Calculated properties

formula, system, method, remark, O 1s BE shift (initial state only) vs. mean O BE of the defect-free film [eV], initial-state O 1s core-level shift (CLS) from the same atom's binding energy in the pristine structure [eV]
a-InGaZnO4 (cooling rate 270 K/ps), "O atom (bonded to 2 In and 2 Zn; 3.75 Å from the defect) at an O vacancy (charge +2; the missing O was bonded to 2 In and 2 Zn; nearest metals Zn at 1.6 Å, Zn at 1.9 Å, In at 2.5 Å, In at 2.6 Å and Ga at 3.0 Å)", r²SCAN, "not checked against measurements; a learned potential made the glass; includes a lasting rearrangement of the glass; without the cell's charged background, about 0.2 eV higher per unit of positive charge; with the core hole its sign may differ", -0.18, -0.16